First-principles data

DFT (r2SCAN) predicts that HoOs2Si2 (I4/mmm) has a states at the Fermi level per eV per atom of its element (Ho 5d) of 0.56, a states at the Fermi level per eV per atom of its element (Os 5d) of 0.70 and a states at the Fermi level per eV per atom of its element (Si 3p) of 0.14. DFT (r2SCAN) predicts that orthorhombic Ba₃AuIn (Fmmm, no. 69) has a plasma frequency of 2.40 eV, a rms Fermi velocity of 3.46 ×10⁵ m/s, a resistivity times mean free path of 31.9 ×10⁻¹⁶ Ω m², a lowest plasma frequency of 1.85 eV, a highest plasma frequency of 2.87 eV and a resistivity times mean free path along best axis of 22.8 ×10⁻¹⁶ Ω m². DFT (r2SCAN) predicts that orthorhombic Pd₃Pt₂Ag₃ (Immm, no. 71) has a nearest neighbours (Pd–Ag) of 2.79 Å and a nearest neighbours (Pt–Pt) of 2.79 Å. DFT (r2SCAN) gives monoclinic Sc₃PdGa₃ (C2/m, no. 12) a states at the Fermi level of 0.49 per eV per atom. DFT (r2SCAN) predicts that ScNi2Zn4 (I4/mmm) has a plasma frequency of 4.34 eV, a rms Fermi velocity of 4.74 ×10⁵ m/s, a resistivity times mean free path of 13.3 ×10⁻¹⁶ Ω m², a lowest plasma frequency of 3.70 eV, a highest plasma frequency of 4.63 eV and a resistivity times mean free path along best axis of 12.1 ×10⁻¹⁶ Ω m². DFT (r2SCAN) gives Ba2MgGa (Cmcm) a formation energy of -0.30 eV per atom. DFT (r2SCAN) predicts that Ca2MgAl2Si3O12 (P1) has a gap slope with pressure of 57.2 meV/GPa, a calculated gap slope with log volume of -7.52 eV, a calculated least direct gap slope with log volume of -7.67 eV and a hydrostatic bulk modulus of 131 GPa. DFT (r2SCAN) gives La4Pd2Ag5 (P2/m) a colour CIELAB (L*) of 76, a colour CIELAB (a*) of 3, a colour CIELAB (b*) of 7 and a colour CIELAB (C*) of 8. DFT (r2SCAN) predicts that monoclinic Cs₃CeF₇ (Cm, no. 8) has a field gradient Vzz (Ce) of 0.52 ×10²¹ V/m² and a field gradient's asymmetry (Ce) of 0.61. r2SCAN+rVV10 shifted to the HSE06 gap predicts that monoclinic Ba₅Sb₂ (C2/c, no. 15) has a refractive index at 589 nm (at 21° from c) of 2.90, a refractive index at 589 nm (along b) of 2.99 and a refractive index at 589 nm (at 14° from a) of 3.36. hybrid DFT (HSE06) gives tetragonal Mg₃₀AlTiO₃₂ (P4/mmm, no. 123) a calculated band gap of 0.58 eV. DFT (r2SCAN) gives orthorhombic BaMg₂F₇ (Cmmm, no. 65) a mean Bader charge (Ba) of 1.75 e, a mean Bader charge (Mg) of 1.80 e and a mean Bader charge (F) of -0.77 e. DFT (r2SCAN) gives cubic Sr₃Ta₄O₁₂ (Im3̄, no. 204) a quadrupole coupling size (Ta) of 775 MHz, a highest NQR line (Ta) of 166 MHz, a field gradient Vzz (O) of -1.20 ×10²¹ V/m², a field gradient's asymmetry (O) of 0.73, a quadrupole coupling size (O) of 0.742 MHz and a highest NQR line (O) of 0.205 MHz. DFT (r2SCAN) predicts that tetragonal Pd₅CdAl₄ (P4/mmm, no. 123) has an interband ε2 (0.5 eV) of 45, an interband ε2 (0.75 eV) of 29, an interband ε2 (1 eV) of 11, an interband ε2 (1.25 eV) of 5.5, an interband ε2 (1.5 eV) of 3.4 and an interband ε2 (2 eV) of 2.9. DFT (r2SCAN) gives monoclinic ZnAl₂SiO₆ (C2/c, no. 15) a mean Bader charge (Zn) of 1.35 e, a mean Bader charge (Al) of 2.58 e, a mean Bader charge (Si) of 3.35 e and a mean Bader charge (O) of -1.64 e. DFT (r2SCAN) gives orthorhombic TiGaAl₄ (Cmc2₁, no. 36) an interband ε2 (3 eV) of 26 and an interband ε2 (5 eV) of 8.4. hybrid DFT (HSE06) gives orthorhombic LiSnSbS₄ (Imma, no. 74) a calculated least direct gap of 1.50 eV, a calculated band gap with spin-orbit coupling of 0.59 eV and a calculated least direct gap with spin-orbit coupling of 1.49 eV. DFT (r2SCAN) predicts that cubic NbFe (Pm3̄m, no. 221) has a plasma frequency of 5.85 eV, a rms Fermi velocity of 4.90 ×10⁵ m/s, a resistivity times mean free path of 7.55 ×10⁻¹⁶ Ω m² and a spin polarisation of current of 46 %. DFT (r2SCAN) predicts that tetragonal ScTiPd₄Al₂ (P4/mmm, no. 123) has a field gradient Vzz (Sc) of -0.16 ×10²¹ V/m², a field gradient's asymmetry (Sc) of 0.00, a quadrupole coupling size (Sc) of 0.838 MHz, a highest NQR line (Sc) of 0.180 MHz, a field gradient Vzz (Ti) of 0.42 ×10²¹ V/m² and a field gradient's asymmetry (Ti) of 0.00. DFT (r2SCAN) predicts that tetragonal Cu₂Au₅Ga (I4/mmm, no. 139) has an electrons per atom (filled shells, Ga 4p) of 2.5 and a band centre from the Fermi level (filled shells, Ga 4p) of -4.25 eV. r2SCAN+rVV10 gives triclinic Mg₅Al(OH)₁₃·4H₂O (P1, no. 1) a hole mass (along a) of 0.94 m_e. DFT (r2SCAN) gives Y5Pd4Al (P4/mmm) a volume of 21.9 Å³ per atom. DFT (r2SCAN) predicts that cubic TaCoRuGa (F4̄3m, no. 216) has a states at the Fermi level of 0.32 per eV per atom. DFT (r2SCAN) predicts that tetragonal NbNiRh₂ (P4/mmm, no. 123) has a site moments (Nb) of -0.10 μB, a site moments (Ni) of 0.49 μB and a site moments (Rh) of 0.20 μB.